Calculated properties

Q: What does GGA-PBE give for SnWO5 in Pmn2_1?
A: The hole mass (harmonic mean over directions) is 2.595 m_e.

Q: What does MACE-MPA-0 (machine-learned potential) give for B13C2 in R-3m (+1.5% biaxial strain in the (10-10) plane, other dimensions held)?
A: The energy relative to the unstrained cell is 4.340 meV/atom and the mean in-plane stress, positive in tension is 6.254 GPa.